r2SCANh run on Pb2Te2O7 (Ima2) finished: calculated minimum direct band gap = 2.46 eV, calculated SOC-corrected band gap = 2.40 eV, calculated density = 7.75 g/cc, ΔE vs. competing phases = 132 meV per atom
r²SCAN run on CsLiNb2O6 (P-3) finished: calculated density = 4.12 g/cc, ΔE vs. competing phases = 34 meV per atom, cohesive energy per atom = 5.95 eV/atom